HSE06 on r2SCAN geometries predicts that a Ga atom (neighbours O at 1.82, 1.82, 1.86 and 1.93 Å; nearest metal Ga at 2.82 Å; 3.41 Å from the defect) at an O vacancy (charge +1; the missing O was bonded to 2 Ga and 2 Zn; nearest metals Ga at 2.0 Å, Ga at 2.1 Å, Zn at 2.5 Å, Zn at 2.7 Å and Ga at 3.1 Å) in amorphous Ga-Zn-O with Ga:Zn = 5:1 (remark: not checked against measurements; a learned potential made the glass; this method's Ga and In couplings were 30 to 70% too small in two measured radicals; the isotropic part lacks core polarization; this form is never the stable one in HSE06) has an A_iso(⁶⁹Ga) of 82.0 MHz, a principal ⁶⁹Ga hyperfine coupling constant of smallest magnitude of 79.0 MHz, a ⁶⁹Ga hyperfine principal value (intermediate in magnitude) of 80.0 MHz and a ⁶⁹Ga hyperfine coupling A_zz (largest-magnitude principal value) of 88.0 MHz. r²SCAN gives a Ga atom (neighbours O at 1.80, 1.81 and 1.85 Å; nearest metal In at 2.99 Å; 2.04 Å from the defect) at an O vacancy (charge +1; the missing O was bonded to 3 In and 1 Ga; nearest metals In at 1.8 Å, Ga at 2.0 Å, In at 2.5 Å, In at 2.6 Å and Zn at 3.2 Å) in underdense amorphous InGaZnO4 of density 5.53 g/cm³ (remark: not checked against measurements; a learned potential made the glass; this method's Ga and In couplings were 30 to 70% too small in two measured radicals; the isotropic part lacks core polarization; this form is never the stable one in HSE06) an A_iso(⁶⁹Ga) of 615 MHz, a principal ⁶⁹Ga hyperfine coupling constant of smallest magnitude of 570 MHz, a ⁶⁹Ga hyperfine principal value (intermediate in magnitude) of 574 MHz and a ⁶⁹Ga hyperfine coupling A_zz (largest-magnitude principal value) of 702 MHz.